With r2SCAN+rVV10, we obtain for the band of the bend of OH bonded to two Hf (the 3rd highest in wavenumber of 3 such; one mode per cell) at the reacting site after the step O-H* + MoO2Cl2 → O-MoO2Cl* + HCl on hydroxylated monoclinic HfO2(-111), with 2.3 terminal OH and 2.3 bridging OH per nm² (1.3 nm² cell) (remark: not checked against measurements; the product may have lower forms) a surface-normal component of the infrared intensity per cell of 13 km/mol.
With DFT (LDA), we obtain for rutile-type TiO2 with 1 C substituted for Ti per 8 formula units (stress-free, space group Cm, the ideal rutile cell's axes a ≤ b, single domain at 0 K and fixed strain) (remark: the same calculation in r2SCAN+rVV10 missed its lab check; the cell is polar, so this may be a frozen ferroelectric's response; undoped rutile TiO2 comes out much too soft) a large-signal εr (E ∥ c, ±1 MV/cm) of 86.3, an induced polarisation along the c axis at 1 MV/cm of 7.56 μC/cm2 and an energy-storage density W at E = 1 MV/cm (E ∥ c) of 3.74 J/cm³.
Calculations on wurtzite GaN with B on 8.33% of the cation sites ((0001) film at -1% biaxial strain, one quasi-random Ga44B4N48 cell, uniform polarization reversal through the layered hexagonal structure) with DFT (LDA) (remark: the same calculation in r2SCAN+rVV10 missed its lab check; real films switch at far lower fields) yield a forward intrinsic coercive field (maximum-slope estimate from the switching path) of 43.5 MV/cm and an intrinsic coercive field for backward switching, from the steepest slope of the energy path of 44.4 MV/cm.
With DD-r2SCAN, we obtain for a Se-for-O substitution (Se_O) in monoclinic InGaZnO4 (IGZO) (P2/m) (ordered cations, at the O site with nearest neighbours 1 Ga + 3 In (d_avg = 2.15 Å), spin moment 0 μB in the +4 charge state and 1 μB in the +3 charge state) (remark: it has rearranged away from the named sites; one charge is never the lowest (negative U); an unsure charge correction) a configuration-coordinate difference ΔQ between the q = +4 and q = +3 equilibrium geometries of 4.76 amu^½ Å and a peak atomic displacement for the +4/+3 charge-state pair of 0.35 Å.
With r2SCAN+rVV10, we obtain for the reaction Ru(tmm)(CO)3 → C7H5O3Ru* + H* (by C-H scission; Ru(tmm)(CO)3 = tricarbonyl(trimethylenemethane)ruthenium) at a full inhibitor layer of pivalic acid (bound by tBuCOOH → C5H9O2* + ½ H2; 3.8 per nm²), less one molecule per cell, on clean Ru(0001) (supercell area of 1.57 nm²) (remark: the inhibitors move aside, over an unknown barrier) a qB(reacting Ru, TS) from Bader charge analysis of 0.11 e, a qB(reacting C, TS) from Bader charge analysis of -0.36 e and a qB(reacting H, TS) from Bader charge analysis of -0.03 e.
Calculations on one copper atom on free-standing monolayer 1H-MoTe2 with one molybdenum vacancy (adatom binding site, substrate supercell of 62 atoms) with r2SCAN+rVV10 yield an absolute HOMO level on the vacuum scale, atom side of -4.78 eV and a LUMO level, with the atom-side vacuum level as zero of -4.37 eV.
Calculations on a Pt-for-Si substitution (Pt_Si) in β-silicon nitride (charge +1, spin 1/2, about Cs symmetry, nucleus: Pt with 4 N at 1.84 to 2.00 Å, part of the defect and with the most spin) with DFT-HSE06 (remark: transition-metal guests' couplings missed their lab check; much of the isotropic part may be the PAW potential's error; the orbital term is left out, and may be large) yield a platinum-195 hyperfine interaction principal value of least magnitude of -341 MHz, an intermediate-magnitude principal value of the ¹⁹⁵Pt hyperfine tensor of -798 MHz, a largest-magnitude principal value of the ¹⁹⁵Pt hyperfine tensor of -1158 MHz and a core-polarization part of the isotropic ¹⁹⁵Pt hyperfine coupling of -670 MHz.
With r2SCAN-D4/SMD//B3LYP-D4, we obtain for the aqueous oxidation of the In-P bond of In(OH)2(H2O)-PH2 (a cluster model of InP) by H2O2 with H3O⁺ (3 further explicit waters, etchant at 1 mol/L, its parts already together, multistep oxidation) (remark: this method missed its lab check; includes the metal's uptake of water; the metal may hold too few waters) a G_rel of the reactant complex (RC) at 25 °C, with the infinitely separated reactants set to zero of -57.8 kJ/mol, a Gibbs energy of the first transition state relative to the separated reactants (P-O forms, O-O breaks and 2 H transfers, 25 °C) of -3.7 kJ/mol, a Gibbs energy of the first intermediate relative to the separated reactants (with the bond whole and no new group other than water on the metal after the oxidant has split, 25 °C) of -362.9 kJ/mol, a Gibbs energy of the second intermediate relative to the separated reactants (with the bond whole and a new group other than water on the metal after the oxidant has split, 25 °C) of -364.8 kJ/mol, a Gibbs free energy of TS3 (In-O bond formation) relative to the separated reactants at 25 °C of -346.1 kJ/mol and a Gibbs energy of the third intermediate relative to the separated reactants (with the bond whole and a new group other than water on the metal after the oxidant has split, 25 °C) of -365.1 kJ/mol.
Calculations on cleavage through a sheet of C on Si sites in the (111) plane of Si (Fd-3m) (1.95 C per nm² or 1 per 4 primitive cells of the plane, neutral cell, cut between atomic planes 2.36 Å apart) with DFT-r2SCAN yield a largest magnetic moment on any atom after rigid separation by 1.4 Å of 0.27 Bohr magnetons, a largest magnetic moment on any atom after rigid separation by 2.2 Å of 0.41 Bohr magnetons and a maximum atomic moment m_max in the large-separation limit of rigid cleavage of 0.44 Bohr magnetons.
Calculations on free-standing monolayer h-BN with a Stone-Wales defect (in a periodic sheet of 72 atoms) with r2SCAN+rVV10 yield a highest filled level relative to the vacuum (upper face) of -5.66 eV and a lowest empty level relative to the vacuum (upper face) of -1.74 eV.
With r2SCAN+rVV10, we obtain for single Pd atom on free-standing monolayer 1H-WSe2 with a V_WSe6 vacancy complex (one W and its six Se neighbours missing) (at its landing site) a Bader effective charge of Pd, positive for electron loss of -0.30 e and a shortest Pd-W distance of 2.72 Å.
With PBE0-D3(BJ)//ωB97X-D3(BJ), we obtain for the gas-phase dissociative ionization e⁻ + MnOCl2 → MnOCl⁺ (rearranged) + Cl + 2 e⁻ (remark: not checked against measurements; a ground state's spin is unsure) a thermochemical threshold Eth(0 K) of 12.79 eV.